Simulation summary

## tetragonal Sr5B4TeO14 [P4/mnc]
DFT-r2SCAN results
E_f: -2.8 eV/atom

## orthorhombic Cs3TlTe4 [Immm]
r2SCAN+rVV10 results
E_f: -0.8 eV/atom

## tetragonal ScTi2W [P4/mmm]
DFT-r2SCAN results
E_f: 0.1 eV/atom

## orthorhombic LaMg4Al2 [Cmmm]
DFT-r2SCAN results
E_f: -0.2 eV/atom

## orthorhombic Zr2Rh5Ga [Pbam]
DFT-r2SCAN results
E_f: -0.9 eV/atom

## orthorhombic Ra2Cd(PO4)(P2O7) [Imm2]
DFT-r2SCAN results
E_f: -2.6 eV/atom

## La2YBi3 [Immm]
r2SCAN+rVV10 results
E_f: -1.2 eV/atom

## trigonal AgMoTeO6 [P-31c]
DFT-r2SCAN results
E_f: -1.2 eV/atom

## Mg3HgO4 [Pmn21]
DFT-r2SCAN results
E_f: -2.2 eV/atom

## orthorhombic La6Zn5Sn [Cmmm]
DFT-r2SCAN results
E_f: -0.4 eV/atom

## orthorhombic CaLaPt10 [Pmmm]
DFT-r2SCAN results
E_f: -0.7 eV/atom

## orthorhombic NaAg3F4 [Pmmn]
DFT-r2SCAN results
E_f: -1.5 eV/atom

## Li3SmDy2S6 [C2/m]
DFT-r2SCAN results
E_f: -2.1 eV/atom

## FeNi2Rh [P4/mmm]
DFT-r2SCAN results
E_f: -0.1 eV/atom

## tetragonal Zr12AgZn3 [P4/mmm]
DFT-r2SCAN results
E_f: -0.1 eV/atom

## orthorhombic Li2ZnH4 [Pnma]
DFT-r2SCAN results
E_f: -0.3 eV/atom

## rhombohedral Y8Ge3PSe4 [R-3m]
DFT-r2SCAN results
E_f: -1.7 eV/atom

## Rb3Ca2PbF9 [P-3m1]
DFT-r2SCAN results
E_f: -3.4 eV/atom

## monoclinic Na3Sr2TcO6 [C2/m]
DFT-r2SCAN results
E_f: -2.1 eV/atom

## monoclinic BaGe2F6 [C2/c]
DFT-r2SCAN results
E_f: -2.9 eV/atom

## tetragonal ZnGa14Sn [P4/mmm]
DFT-r2SCAN results
E_f: 0.2 eV/atom

## Cs4CuP2Cl12 [C2/m]
r2SCAN+rVV10 results
E_f: -1.5 eV/atom

## BaIr2Ga3 [Cmcm]
DFT-r2SCAN results
E_f: -0.6 eV/atom

## monoclinic Ni2Pd6Pt [C2/m]
DFT-r2SCAN results
E_f: 0.0 eV/atom

## rhombohedral KCd2Zn2P3 [R-3m]
DFT-r2SCAN results
E_f: -0.4 eV/atom

## tetragonal La5PtAg4 [P4/mmm]
DFT-r2SCAN results
E_f: -0.4 eV/atom

## tetragonal Ba2PoF2 [I4/mmm]
r2SCAN+rVV10 results
E_f: -3.3 eV/atom

## monoclinic Sn2OF2 [C2/m]
r2SCAN+rVV10 results
E_f: -2.0 eV/atom

## triclinic Ni2ScGeO6 [P1]
r2SCAN+U results
E_f: -2.0 eV/atom

## tetragonal NaLaNb4O12 [I4/mmm]
DFT-r2SCAN results
E_f: -3.0 eV/atom

## triclinic C10H20N4O3 [P-1]
r2SCAN+rVV10 results
E_f: -0.3 eV/atom

## monoclinic Ca2MnScO6 [P2_1/c]
r2SCAN+U results
E_f: -2.9 eV/atom